Calculated properties

Task: estimate the r2SCAN result for the (100) face of titanium cobalt germanide (TiCoGe) (space group Pnma) (12.3 Å film).
Answer: density of states within about 0.2 eV of the Fermi level 0.511 states/eV per atom

Task: estimate the MACE-MPA-0 (machine-learned potential) result for O_{i}^{0} in Ga3AlP2As2 (space group Amm2) (32-atom cell, from the pure elements).
Answer: formation energy -2.2 eV

Q: What does r2SCAN give for V_{La}^{0} (12-fold site) in lanthanum aluminum silicide (La3Al4Si6) (space group P-3m1) (52-atom cell)?
A: The mean outward shift of the defect site's first shell of neighbours is -0.034 Å and the largest shift of a host atom is 0.117 Å.

Task: estimate the r2SCAN result for the (110) face of V-Pt-Zn compound V2Pt3Zn (space group P4/mmm) (3.8 Å film).
Answer: density of states within about 0.2 eV of the Fermi level 1.109 states/eV per atom

Q: What does PBEsol give for the (100) surface of AuSbS2 (space group P-1) (10.7 Å film)?
A: The surface energy is 0.2 J/m².

Q: What does HSE06 give for Nb18SeS17 (space group R3m)?
A: The density of states within about 0.4 eV of the Fermi level is 0.512 states/eV per atom.

Q: What does HSE06 give for the (100) face of palladium gallium arsenide (Pd7GaAs2) (space group I4/mmm) (5.9 Å film)?
A: The theoretical band gap is 0.0 eV.

Task: estimate the HSE06 result for Sn_{Ga} (11-fold site) in Mg-Ga compound Mg7Ga4 (space group P-6m2) (1 in 12).
Answer: density of states within about 0.4 eV of the Fermi level 0.263 states/eV per atom

Task: estimate the N12 result for F_{i}^{0} in TaSn2SSe5 (space group Cm) (27-atom cell, from the pure elements) (remark: doubtful: it includes the strain energy of another functional's geometry).
Answer: formation energy -2.0 eV

Q: What does v2-sregTM give for O_{i}^{0} in Ba-Sr-Zn-Al compound BaSrZnAl (space group R3m) (28-atom cell)?
A: The density of states within about 0.4 eV of the Fermi level is 0.919 states/eV per atom.

Q: What does r2SCAN give for In_{Si} in zirconium iron silicide (Zr6FeSi2) (space group P31m) (1 in 6)?
A: The density of states within about 0.4 eV of the Fermi level is 1.008 states/eV per atom.

Q: What does r2SCAN give for Li_{Pt} in tetragonal Pt2Si (1 in 32)?
A: The density of states within about 0.4 eV of the Fermi level is 0.286 states/eV per atom.

Task: estimate the LDA result for Pb4Sn4Se2TeS5 (space group Pm) (remark: doubtful: it includes the strain energy of another functional's geometry).
Answer: energy of mixing from Pb2Sn2SeTe3 and Pb2Sn2SeS3 in the R3m structure 13.68 meV/atom

Q: What does r2SCAN+rVV10 give for the (110) face of Ba-Au-Ag compound Ba5AuAg4 (space group P4/mmm) (11.3 Å film)?
A: The density of states within about 0.2 eV of the Fermi level is 0.992 states/eV per atom.

Task: estimate the HSE06 result for a (010) surface slab of titanium vanadium oxide (TiVO4) (about 8 Å thick ({100} on the underlying tetragonal axes)) (remark: doubtful).
Answer: electron affinity 4.3 eV

Task: estimate the WC result for Sn_{As} in chalcopyrite MgSiAs2 (space group I-42d) (3.12% Sn).
Answer: net spin moment of the cell 1 μB and largest spin moment on one atom 0.419 μB